When Mg2Zr [C2/m] is calculated with r2SCAN, the partial DOS of Zr 4d states at EF per eV and Zr atom is 1.17.
When Cu5ZnAl2 [P4/mmm] is calculated with r2SCAN, the principal EFG component Vzz at the Zn site is -0.26 ×10²¹ V/m², the asymmetry parameter of the electric field gradient at Zn is 0.00, the size of the Zn NMR quadrupolar coupling CQ is 0.769 MHz and the highest Zn NQR frequency is 0.231 MHz.
When NiPdPtAl [Pmmm] is calculated with r2SCAN, the ΔHf is -0.62 eV/atom.
We ran r2SCAN on AgAu4Ga2 [C2/m] and found that its R at λ = 450 nm is 67 %, its R at λ = 550 nm is 69 %, its R at λ = 633 nm is 71 % and its R at λ = 650 nm is 71 %.
When Ce4Mn4O11 [Pm] is calculated with r²SCAN+U shifted to the HSE06 gap, the index of refraction at 3° to the b-axis for a wavelength of 589 nm is 2.28, the index of refraction at 589 nm along a principal axis tilted 44° from a is 2.81 and the n at 589 nm along the indicatrix axis 44° from the crystallographic c axis is 2.90.
When La4Sn2O [P21/m] is calculated with r2SCAN, the density of states at the Fermi energy is 0.38 per eV per atom.
We ran r²SCAN+rVV10 on Y3Te2Se [I4/mmm] and found that its mean atoms-in-molecules (AIM) charge on Y is 1.62 e, its mean atoms-in-molecules (AIM) charge on Te is -1.55 e and its mean atoms-in-molecules (AIM) charge on Se is -1.78 e.
When CsRb2MgF5 [Immm] is calculated with r2SCAN, the average electron effective mass is 0.58 m_0.